With SCAN, we obtain for rhombohedral Sb4Ga3As7 (R3m) a D(E) averaged from about 0.4 eV below to about 0.4 eV above EF of 0.264 states/eV per atom.
Calculations on Fe (I4/mmm) (+2% biaxial strain in the (001) plane, other dimensions held) with SCAN yield a D(E) averaged from about 0.4 eV below to about 0.4 eV above EF of 1.166 states/eV per atom and a largest atomic spin magnetic moment of 2.486 μ_B. Measurements on unstrained Fe (fcc, Fm-3m) find an ordered moment of 0.7 μB (for Fe, metastable fcc phase).
Calculations on monoclinic GaB3N2P2 (Cm) (under biaxial strain of -2% in the (001) plane) with GFN1-xTB (tight binding) yield a D(E) averaged from about 0.4 eV below to about 0.4 eV above EF of 0.122 states/eV per atom.
Calculations on tetragonal MnFe2Ni9 (P4/mmm) (under biaxial strain of +0.75% in the (001) plane) with PBEsol yield a D(E) averaged from about 0.4 eV below to about 0.4 eV above EF of 0.847 states/eV per atom, a spin polarization around the Fermi energy of -34.64 %, a largest atomic spin magnetic moment of 3.238 μ_B, a strain energy of 0.994 meV/atom and a direction-averaged in-plane stress σip (positive for tension) of 1.971 GPa.
Calculations on In3NAsSb (P3m1) (+1.6% biaxial strain in the (0001) plane) with LDA yield a D(E) averaged from about 0.4 eV below to about 0.4 eV above EF of 0.151 states/eV per atom.
Calculations on Nb4Se5Te3 (P3m1) with PBE+D3(BJ) (remark: doubtful) yield a D(E) averaged from about 0.4 eV below to about 0.4 eV above EF of 0.788 states/eV per atom.
With PBEsol, we obtain for orthorhombic VRu2TaO8 (Cmm2) a D(E) averaged from about 0.4 eV below to about 0.4 eV above EF of 0.399 states/eV per atom.
Calculations on HfZrNb2O8 (P-4m2) (+1% biaxial strain in the (001) plane) with PBE (remark: doubtful: the average over energy may be far from the value at the Fermi level itself, and can even change the other way) yield a D(E) averaged from about 0.4 eV below to about 0.4 eV above EF of 0.508 states/eV per atom.
Calculations on orthorhombic MgRuO3 (Pnma) with r²SCAN+rVV10 yield a D(E) averaged from about 0.4 eV below to about 0.4 eV above EF of 0.355 states/eV per atom, a spin polarization around the Fermi energy of -79.64 % and a largest atomic spin magnetic moment of 1.470 μ_B.
Calculations on TaWSSe3 (Pm) (+3% uniaxial strain along [100]) with PBE+D3(BJ) yield a D(E) averaged from about 0.4 eV below to about 0.4 eV above EF of 0.345 states/eV per atom, a strain energy of 8.468 meV/atom and a σ_uniaxial (tensile > 0) of 4.819 GPa.
With PBEsol, we obtain for tetragonal Pb4FeRuTa2O12 (I4/mmm) ([100] axis strained by -3%, remaining dimensions unchanged) a D(E) averaged from about 0.4 eV below to about 0.4 eV above EF of 0.184 states/eV per atom, a spin polarization around the Fermi energy of -50.11 %, a largest atomic spin magnetic moment of 3.425 μ_B, a strain energy of 11.19 meV/atom and a σ_uniaxial (tensile > 0) of -9.637 GPa.
Calculations on Ruddlesden–Popper Sr3Co2O5Cl2 (under biaxial strain of -2% in the (001) plane) with PBEsol yield a D(E) averaged from about 0.4 eV below to about 0.4 eV above EF of 0.537 states/eV per atom, a spin polarization around the Fermi energy of -66.55 %, a strain energy of 7.083 meV/atom and a direction-averaged in-plane stress σip (positive for tension) of -3.793 GPa.